crystal, system, theory, remark, result
amorphous Ga-Zn-O with Ga:Zn = 2:1, "O atom (bonded to 2 Ga and 1 Zn; 3.11 Å from the defect) at an O vacancy (charge 0; the missing O was bonded to 2 Ga and 1 Zn; nearest metals Ga at 1.4 Å, Ga at 1.6 Å, Zn at 2.4 Å, Ga at 3.1 Å and Ga at 3.3 Å)", HSE06 on r2SCAN geometries, such values missed their lab check; a learned potential made the glass, nuclear quadrupole coupling constant C_Q of ¹⁷O 4.29 MHz
amorphous In-Ga-O with In:Ga = 3:1, "O atom (of a hydroxyl; neighbours In at 2.17 Å (which has 6 O), In at 2.20 Å (6 O); H at 0.972 Å; 0.97 Å from the defect) at interstitial H (charge -1; as a hydroxyl; nearest metals In at 2.4 Å, In at 2.6 Å, In at 2.8 Å, In at 2.8 Å and In at 3.5 Å)", LAK on r2SCAN geometries, "such values missed their lab check; a learned potential made the glass; it may ionize in a larger cell; metals trap two of the electrons, and in HSE06 such forms are almost never as stable as charge +1; includes a lasting rearrangement of the glass; the sign means little, as η is near 1", nuclear quadrupole coupling constant C_Q of ¹⁷O -6.53 MHz; η_Q 0.77
amorphous In2O3, "O atom (bonded to 4 In; 3.32 Å from the defect) at two interstitial H from a split H2 (charge 0; as one H on metal and a hydroxyl; the metals nearest to either H are In at 1.9 Å, In at 2.1 Å, In at 2.6 Å, In at 2.6 Å and In at 3.1 Å)", r²SCAN, "such values missed their lab check; a learned potential made the glass; includes a lasting rearrangement of the glass; the sign means little, as η is near 1", nuclear quadrupole coupling constant C_Q of ¹⁷O 1.76 MHz; η_Q 0.97
amorphous oxide with a metal composition of In:Ga:Zn = 3:1:1, "O atom (bonded to 3 In and 1 Ga; 3.58 Å from the defect) at an O vacancy with one H 2.2 Å away (charge -1; as H on metal; the missing O was bonded to 4 In; the metals nearest to the vacant site are In at 1.8 Å, In at 2.0 Å, In at 2.4 Å, In at 2.6 Å and In at 3.7 Å)", r²SCAN, "such values missed their lab check; a learned potential made the glass; it may ionize in a larger cell; metals trap two of the electrons, and in HSE06 such forms are almost never as stable as charge +1", nuclear quadrupole coupling constant C_Q of ¹⁷O 2.51 MHz; η_Q 0.50